AsClNbO5Rb in P4/nmm | DFT-r2SCAN | electron effective mass m*: 3.40 m0
Co2IrRu in I-4m2 | DFT-r2SCAN | volume: 12.5 Å3/atom
TmAgSe2 in P212121 | DFT-r2SCAN | mean atoms-in-molecules (AIM) basin volume for Ag: 21.4 Å^3 | mean atoms-in-molecules (AIM) basin volume for Tm: 15.1 Å^3 | mean atoms-in-molecules (AIM) basin volume for Se: 30.0 Å^3
ClO4ReSr in C2/m | DFT-r2SCAN | conduction-band effective mass at 19° from the normal to the (001) plane: 2.7 m0 | electron mass 19° off the a-axis: 3.0 m0 | effective electron mass in the b direction: 3.5 m0
Al2Ta2Ti in P4/mbm | DFT-r2SCAN | small-sphere absorption in water over the 400–700 nm range: 14 μm²/μm³ | small-sphere absorption in water over the 700–1350 nm range: 6.5 μm²/μm³
AgBa2Ge3Pd4 in P-4m2 | DFT-r2SCAN | mean atoms-in-molecules (AIM) basin volume for Ba: 24.5 Å^3 | mean atoms-in-molecules (AIM) basin volume for Pd: 21.6 Å^3 | mean atoms-in-molecules (AIM) basin volume for Ag: 19.9 Å^3 | mean atoms-in-molecules (AIM) basin volume for Ge: 19.6 Å^3
Ag3SeTe2 in Immm | DFT-r2SCAN | per-atom electron population of the occupied Ag(4d) states: 9.8 | silver 4d band centre (filled states only, Fermi level at zero): -4.39 eV | per-atom electron population of the occupied Te(5s) states: 1.9 | tellurium 5s band centre (filled states only, Fermi level at zero): -11.41 eV | per-atom electron population of the occupied Te(5p) states: 4.5 | tellurium 5p band centre (filled states only, Fermi level at zero): -2.85 eV
Bi2La4N2S in C2/m | r2SCAN+rVV10 | E_f: -1.62 eV per atom
Ag3GaSn4Sr2 in P-4m2 | DFT-r2SCAN | reflectivity for light of wavelength 450 nm: 51 % | reflectivity for light of wavelength 550 nm: 56 % | reflectivity for light of wavelength 633 nm: 54 % | reflectivity for light of wavelength 650 nm: 54 %
Br6I2Pu in C2/c | r2SCAN+rVV10 | mean atoms-in-molecules (AIM) basin volume for Pu: 19.8 Å^3 | mean atoms-in-molecules (AIM) basin volume for I: 42.4 Å^3 | mean atoms-in-molecules (AIM) basin volume for Br: 38.7 Å^3
K3LiS8Zr3 in R-3m | DFT-r2SCAN | E_g (r2SCAN, no SOC): 1.25 eV
BLaNPd in P4/nmm | DFT-r2SCAN | reflectivity for light of wavelength 450 nm: 29 % | reflectivity for light of wavelength 550 nm: 22 % | reflectivity for light of wavelength 633 nm: 36 % | reflectivity for light of wavelength 650 nm: 40 %